Calculated properties

HSE06 ΔSCF on r2SCAN+rVV10 geometries predicts that a surface Si atom (bonded to 3 Si, and to Cl of the adsorbate; 0.3 Å below the adsorbate-free surface's top heavy atom; one of 2 alike) beside reacted WOCl4 (split into Cl2OW (on Si) and 2 × Cl (on Si)) on Si(100)-p(2×2) (clean, buckled dimers) (coverage 0.85 × 10¹⁴ cm⁻²) (remark: its lab check passed, but had no case like this; other products may be lower) has a Si 2p3/2 BE (vs. E_vac of the adsorbate-free surface, one-point calibration to experiment) of 105.20 eV and a ΔBE(Si 2p3/2) vs. the substrate peak of 0.90 eV.